First-principles data

CaAgRhF6 (space group P42nm)
functional: r2SCAN + spin-orbit coupling
VB spin splitting: 14 meV
valence-band spin-splitting strength α$_{v}$: 0.10 eV Å
conduction-band spin splitting: 0.00 meV

LiZnAsO4 (space group R3)
functional: r2SCAN + spin-orbit coupling
VB spin splitting: 0.00 meV
conduction-band spin splitting: 0.00 meV